Simulation summary

Task: estimate the GGA-PBEsol result for sodium iridate (C2/m).
Answer: formation energy per atom -1.25 eV per atom

Q: What does GGA-PBEsol give for GeGaSbSe4 (I-4m2)?
A: The formation energy per atom is -0.21 eV per atom.

Q: What does GGA-PBE give for Al2GaInS6 (R3)?
A: The formation energy per atom is -0.74 eV per atom.

Task: estimate the GGA-PBE result for GePb2C2 (R3m) (remark: doubtful: it includes the strain energy of another functional's geometry).
Answer: formation energy per atom 0.98 eV per atom

Task: estimate the BLYP result for wurtzite zinc oxide (P6_3mc).
Answer: formation energy per atom -1.51 eV per atom
Experimentally, it has a formation enthalpy of -350.5 kJ/mol (hexagonal, 298 K).

Q: What does r²SCAN give for NaLuS2 (R-3m) (remark: doubtful: it includes the strain energy of another functional's geometry)?
A: The formation energy per atom is -2.13 eV per atom.

Task: estimate the RPBE result for MgO (Fm-3m).
Answer: formation energy per atom -2.69 eV per atom
In the lab, it shows a formation enthalpy of -612 kJ/mol (298 K).

Q: What does DFT-LDA give for Pt3SSe5 (P3m1) (remark: doubtful: it includes the strain energy of another functional's geometry)?
A: The formation energy per atom is -0.41 eV per atom.